r2SCAN meta-GGA run on hexagonal Ca2HfIr3 (P63/mmc), W_Hf, doped with 16.7% tungsten finished: density of states within about 0.4 eV of the Fermi level = 0.608 states/eV per atom
r2SCAN meta-GGA run on orthorhombic BiMnO3, (100) face, 5.6 Å slab finished: electron affinity = 4.69 eV
AM05 run on rhombohedral CuGeAsS (R3m), Ga_Ge, 1/13 substitution finished: density of states within about 0.4 eV of the Fermi level = 0.159 states/eV per atom
HSEsol+SOC run on tetragonal MgRuGa (I4mm), (110) face, 11.2 Å slab finished: density of states within about 0.2 eV of the Fermi level = 0.391 states/eV per atom
r2SCAN meta-GGA run on Ti2Pd2In (P4/mbm), (100) surface, 11.0 Å film finished: calculated band gap = 0.00 eV
r2SCAN meta-GGA run on orthorhombic TaMn2Co3 (Cmmm), (010) face, 12.3 Å slab finished: magnetic moment = 1.70 μB per atom
GW (G0W0 from r2SCAN) run on tetragonal Zn2TiO4 (P4322), P_Zn (4-fold site), 1/8 substitution (remark: doubtful) finished: calculated widest gap near the Fermi level = 1.869 eV; vs expt.: undoped Zn2TiO4 (cubic inverse spinel, Fd-3m): optical gap = 3.44 eV (direct Tauc plot, phase assigned within multiphase powder, diffuse reflectance Tauc plot)
r2SCAN meta-GGA run on BaLaAgS3 (P21/m) finished: electron effective mass = 0.77 electron masses
MS2 run on tetragonal Fe2B, (101) face, 4.8 Å slab finished: work function = 4.29 eV; vs expt.: Fe2B (I4/mcm): work function = 3.3 eV
r2SCAN+D4 run on orthorhombic ordered ZnS0.5Se0.5 (Pmc21), neutral V_Zn (site 1 of 4), relative to the pure elements, supercell of 32 atoms finished: formation energy = 3.78 eV
PET-MAD-S 1.6 (machine-learned potential) run on SrCa2Zn2 (C2/m), Na substituting for Sr, 1 in 5 finished: substitution energy = 0.29 eV
HSE06 hybrid DFT run on orthorhombic Si4C3Ge (Pmc21), (010) face, 11.3 Å slab finished: calculated band gap = 1.07 eV